First-principles data

HSE06, with r2SCAN's spin-orbit correction and a shift set by hand predicts that orthorhombic TeS2 in P21212 (light: 520, lifetime: 1, gap: HSE06, bands: semilocal, shift: 0.22) (remark: with an input set by hand) has a calculated bandgap of the PV cell absorber of 1.88 eV.

r2SCAN gives triclinic VO2F in P1 a calculated smallest valence-to-conduction band separation at the same k-point of 1.85 eV.

r2SCAN gives cubic PtSrH3 in Pm-3m a ρ_calc of 8.46 g/cm3, an energy relative to competing phases of 55 meV atom⁻¹, an energy of cohesion of 3.52 eV/atom and a density of states at the Fermi level of 0.13 per eV per atom.

r2SCAN predicts that CsBiMoSe5 in P4/nmm has a ρ_calc of 5.83 g/cm3, an energy relative to competing phases of 346 meV atom⁻¹, an energy of cohesion of 3.06 eV/atom and a density of states at the Fermi level of 0.18 per eV per atom.

r2SCAN+rVV10 predicts that Sn4As2Se in P-1 has a ρ_calc of 6.69 g/cm3, an energy relative to competing phases of 59 meV atom⁻¹, an energy of cohesion of 3.38 eV/atom and a density of states at the Fermi level of 0.39 per eV per atom.

r2SCAN+rVV10 gives trigonal BiAgTeSe in P3m1 a cell volume per atom of 29.9 A^3/atom.

r2SCAN+U predicts that tetragonal CoCuO2 in P42/mmc has a formation energy of -1.00 eV/atom.

r2SCAN+rVV10 predicts that the (01-11) face of trigonal PbCd2As2 in P-3m1 has a surface energy γ of 0.53 J/m2.

r2SCAN+rVV10 gives monoclinic AlGeSe in P2/m a net magnetization of 0.00 μB/atom.

r2SCAN gives Mg2WFe in P4/nmm a net magnetization of 0.00 μB/atom.

r2SCAN predicts that rhombohedral Ga2C in R-3m has a ρ_calc of 6.09 g/cm3, an energy relative to competing phases of 472 meV atom⁻¹, an energy of cohesion of 3.96 eV/atom and a density of states at the Fermi level of 0.12 per eV per atom.

r2SCAN predicts that the (100) face of cubic Ru3PaB in Pm-3m has a work function of 3.53 eV.